Calculated properties

[r²SCAN+rVV10] Al₂MgSe₄ [R3̄m, #166]: bulk elastic modulus = 37 GPa
[r²SCAN, against HSE06's band edges] clinopyroxene zinc metasilicate, sodium in an interstitial position: position of the defect's donor level below E_CBM = 0.56 eV, deepest defect level measured from the nearest band edge = 0.56 eV
[HSE06] AcN₃W [P4mm, #99]: cell volume per atom = 13 Å^3/atom
[r²SCAN+rVV10] ordered LuSb₀.₂₅As₀.₇₅ [R3̄m, #166], hydrogen in an interstitial position: change in total magnetic moment of the cell on adding one H atom = 0.00 Bohr magnetons
[r²SCAN+rVV10] Ac₃IrMg [Imm2, #44]: net magnetic moment μ = 0.0 μB/atom
[r2SCAN] Al₂Ba₃Bi₂O₃ [R32, #155]: elastic shear modulus = 25 GPa, Young's modulus = 62 GPa
[r2SCAN] Ca₂InO₂Sc₂(001) slab [I4/mmm, #139]: surface energy γ = 0.6 J/m²
[r2SCAN] GeN₂Zr₄(023) slab [Cmcm, #63]: electron work function = 3.4 eV
[G0W0 from r²SCAN] BiK₂NaO₄ [P2/c, #13], atoms: as cut, against: water: calculated QP gap at the G0W0 level = 3.27 eV
[r²SCAN+rVV10] In₃S₂Sc₃Se₄ [P3̄m1, #164]: elastic shear modulus = 29 GPa, Young's modulus = 73 GPa
[r2SCAN] Ba₂CsNb₂O₁₀Ta [P4/mmm, #123]: cell volume per atom = 16 Å^3/atom
[r2SCAN] ordered Ta₀.₅Nb₀.₅ [Cmmm, #65]: net magnetic moment μ = 0.0 μB/atom